AsFO₄Ti (space group C2/m) / vdW-DF2 / computed band gap E_g: 2.94 eV